hydroxylated monoclinic HfO2(-111) slab carrying 2.3 terminal OH groups, 2.3 bridging OH groups and 2.3 H2O molecules per square nanometer of surface, surface Hf atom (bonded to 6 O, and to S of the adsorbate; 1.9 Å below the adsorbate-free surface's top heavy atom) beside reacted H2S (split into SH (on Hf) and H (on O)), surface coverage 0.76 nm⁻² by PBEsol ΔSCF on r2SCAN+rVV10 geometries (remark: its lab check passed, but had no case like this; other products may be lower; less sure for a transition metal in a compound) → ΔBE(Hf 4f7/2) vs. the substrate peak 0.14 eV